Computed values

Formula, Symmetry, System, Method, Result
La₃NiSn, "P6₃/mmc, hexagonal", -, BEEF-vdW, electronic density of states near the Fermi level (within about 0.4 eV) 1.171 states/eV per atom
Mg₄Co, "I4/m, tetragonal", "V_Co⁰, 60 atoms/cell", r²SCAN, electronic density of states near the Fermi level (within about 0.4 eV) 0.438 states/eV per atom; degree of spin polarisation around EF -30.28 %; total magnetic moment per cell 11.49 μ_B; largest local magnetic moment (spin contribution) 1.462 μ_B